Computed values

TiTaO4 (P-421m), temperature: 300
functional: Boltzmann equation in r²SCAN+U
average frequency-normalised phonon broadening at room temperature from r2SCAN+U Boltzmann transport calculations: 1.85 %
coherence fraction κ_C/κ_L at room temperature (r2SCAN+U, BTE): 4.06 %

CaC7 (Cmmm)
functional: GGA-PBEsol
bulk modulus B_0: 158 GPa

AlInO3 (R3c), carriers: electrons
functional: a model fitted to full electron-phonon transport (PBEsol, on bands fitted to HSE06's)
optimal orientation-averaged n-type S²σ from a model fitted to full e-ph matrix elements: 4.4 μW/(cm K²)

CuAlGe2P4 (I-4), temperature: 300
functional: r²SCAN+rVV10
lattice thermal conductivity along the c axis at room temperature (BTE, r2SCAN): 38.46 W/m-K
κ_L enhancement of the isotopically pure crystal over natural abundance at room temperature in r2SCAN with van der Waals interactions: 5.0 %

In2Pt3Se2 (R-3m)
functional: r²SCAN, intrinsic part, bands filled at 300 K
spin-Hall conductivity (SHC) at the r²SCAN level: 501 ħ/e S/cm
σ_SH (r2SCAN, spin ∥ spin current): 552 ħ/e S/cm

Al3Mg3N5 (R3m)
functional: at 0 K, r²SCAN
largest component of the clamped Pockels tensor: 1.11 pm/V
max. n³r^S/ε (ε parallel to the field): 0.91 pm/V
clamped n³r along the optimal direction: 11.5 pm/V

MoGaO2 (P2/c)
functional: r2SCAN meta-GGA
TD-DFT optical penetration depth δ_p at λ = 30.4 nm: 14.0 nm
TD-DFT optical penetration depth δ_p at λ = 58.4 nm: 7.8 nm
R(30.4 nm) from TDDFT: 0.77 %
R(58.4 nm) from TDDFT: 9.5 %

MgAl2WN4 (P63/mmc)
functional: HSE06 hybrid DFT
average volume per atom: 10.0 Å³ per atom

Cu2BiO4 (I41/a)
functional: r²SCAN+U with the gap of HSE06, with independent particles
imaginary part of the film's refractive index at 193 nm: 1.15
refractive index n of the film at 193 nm: 2.27

KBaTiNbO6 (Pm)
functional: r2SCAN meta-GGA
calculated band gap: 2.52 eV

RuTcY(011) (Cmcm)
functional: r2SCAN meta-GGA
electron work function: 3.42 eV

Ni2K3SbO6 (P6322)
functional: r²SCAN+U
average volume per atom: 12.8 Å³ per atom

Au3Ag2Pd3 (I-4m2)
functional: r2SCAN meta-GGA
theoretical density: 14.24 g/cm³
formation energy with respect to competing phases: -2 meV per atom
cohesive energy: 3.64 eV/atom
density of states at the Fermi level: 0.22 per eV per atom

Tl2PdAs4Se8 (P-1)
functional: r²SCAN+rVV10
theoretical density: 5.99 g/cm³
formation energy with respect to competing phases: 25 meV per atom
cohesive energy: 3.10 eV/atom

PdBa2(110) (P42/mnm)
functional: r2SCAN meta-GGA
electron work function: 2.43 eV

TaOI3 (P21/m)
functional: HSE06 hybrid DFT
calculated lowest direct bandgap: 2.37 eV

SmPt2B2C (I4/mmm)
functional: r2SCAN meta-GGA
shear modulus μ: 90 GPa
modulus of elasticity: 238 GPa

Y2Al2C3 (R-3m), temperature: 600, bands: hse06, doping: 20
functional: Boltzmann transport at a constant relaxation time (r²SCAN's bands fitted to HSE06's, with spin-orbit coupling)
p-type Seebeck coefficient S (CRTA, p = 10²⁰ cm⁻³, T = 600 K): 272 uV/K
inertial (conductivity) effective mass at 600 K with 10²⁰ holes/cm³: 0.97 mₑ
complexity factor (p-type, 10²⁰ carriers/cm³, 600 K): 3.5
p-type power factor maximised over carrier concentration at 600 K for a 10 fs scattering time: 56.0 μW/(cm K²)
best-axis power factor S²σ at optimal hole doping at 600 K for a relaxation time of 10 fs: 71.4 μW/(cm K²)
ratio of the maximum p-type power factor along the best axis to the worst-axis power factor at the same carrier concentration and 600 K: 2.6

Co4YLu(10-12) (P-3m1)
functional: r2SCAN meta-GGA
electron work function: 3.05 eV

Cr3FeTb4O12 (P-1), temperature: 300
functional: Boltzmann equation in r²SCAN+rVV10
mean phonon Γ/ω at room temperature (r2SCAN BTE): 1.68 %
Wigner coherence term as a fraction of the total lattice thermal conductivity at room temperature (r2SCAN, Boltzmann transport): 5.29 %

ThCu6O8 (Fm-3m), temperature: 300, grain: 50
functional: Boltzmann equation in PET-OMat, on a structure that the potential relaxed and DFT didn't
mean lattice thermal conductivity κ_L at room temperature (BTE, machine learning potential): 9.50 W/m-K
phonon thermal conductivity in the direction of highest conductivity at room temperature from Boltzmann transport calculations with an ML potential: 9.50 W/m-K
smallest principal value of the MLIP-based BTE lattice thermal conductivity tensor at room temperature: 9.50 W/m-K
ratio of largest to smallest principal lattice thermal conductivity at room temperature from the phonon Boltzmann equation with a machine-learnt potential: 1.00
directionally averaged lattice thermal conductivity κ_L of the isotopically pure crystal at room temperature from the phonon BTE with an ML potential: 9.57 W/m-K
average phonon broadening relative to mode frequency at room temperature from the BTE with a machine-learning force field: 2.24 %

Zr2MgN3 (Immm)
functional: r²SCAN+rVV10
polarised reflectance contrast ΔR at 1064 nm: 21 points

SnCdK2TeSeS2 (P1)
functional: r²SCANh
calculated lowest direct bandgap: 2.95 eV
calculated energy gap including spin-orbit interaction: 2.84 eV
theoretical density: 4.12 g/cm³
formation energy with respect to competing phases: 28 meV per atom

TcSi (P-6m2), spin-orbit: if heavy
functional: r2SCAN meta-GGA
300 K resistivity of 8-nm-wide square nanowires from r2SCAN, corrected for spin-orbit interaction where applicable: 21.1 uOhm cm

BeNaP (P63/mmc)
functional: r²SCAN+rVV10
theoretical density: 2.06 g/cm³
formation energy with respect to competing phases: -112 meV per atom
cohesive energy: 3.44 eV/atom

CdI(11-26) (R3m)
functional: r²SCAN+rVV10
γ_surf: 0.27 J/m^2

Cs3SbTe4 (Pnma)
functional: r²SCAN+rVV10
ΔH_f: -0.87 eV/atom

Fe4Al3 (I4/mmm)
functional: r2SCAN meta-GGA
bulk modulus B_0: 142 GPa

Ti3MoC4 (P63/mmc)
functional: r2SCAN meta-GGA
ΔH_f: -0.82 eV/atom

CuPdO3 (C2/m)
functional: r²SCAN+U
theoretical density: 6.87 g/cm³
formation energy with respect to competing phases: -4 meV per atom

IrScTe(111) (Pnma)
functional: r²SCAN+rVV10
electron work function: 3.80 eV

ordered Mg0.375Cd0.625Sb (P1)
functional: r²SCAN+rVV10
net magnetic moment μ: 0.00 Bohr magnetons per atom